First-principles data

a-InGaZnO<sub>4</sub> (low density, 5.53 g/cc), O atom (bonded to 3 In; to 4 In without the defect; 2.52 Å from the defect) at an O vacancy holding two H (charge 0; as two H on metals; the missing O was bonded to 3 In and 1 Ga; nearest metals Ga at 1.9 Å, In at 2.3 Å, In at 2.4 Å, In at 2.8 Å and In at 3.6 Å) by HSE06 on r2SCAN geometries (remark: such values missed their lab check; a learned potential made the glass; includes a lasting rearrangement of the glass) => ¹⁷O quadrupolar coupling constant C_Q -4.37 MHz